Calculated properties

PBE0-D3(BJ) gives gaseous [Sc(SH)3]2 a shortest Sc–S bond distance between the central atom and a ligand of 2.385 Å, a longest center-to-ligand Sc-S distance of 2.630 Å, a central Sc atomic charge from intrinsic atomic orbitals of 1.11 e, a QTAIM charge on the central Sc of 1.88 e and a central atom–central atom distance of 2.874 Å.